{"compound": "MgZnRhO4", "space_group": "Imma", "system": "Fe substituting for Rh, 1 in 4", "method": "HSE06", "DOS near EF (about ±0.4 eV) [states/eV per atom]": 0.002, "net spin magnetization integrated over the cell [Bohr magnetons]": 5, "max. atomic spin moment ms [Bohr magnetons]": 1.902}
{"compound": "(10-10)-oriented hexagonal Hf2IrAl3 surface", "space_group": "P63/mmc", "system": "13.5 Å film", "method": "PET-OMat-S (machine-learned potential)", "surface energy per unit area [J/m^2]": 1.56}
{"compound": "trigonal Hf7ZrC3N5", "space_group": "P3m1", "method": "r²SCAN+rVV10", "remark": "doubtful: it includes the strain energy of another functional's geometry", "E_f [eV per atom]": -1.63}
{"compound": "monoclinic MgSc6Ir5", "space_group": "C2/m", "system": "point defect Rh_Ir (site 1 of 3), 1 in 10", "method": "r2SCAN", "ΔE_sub [eV]": 0.26}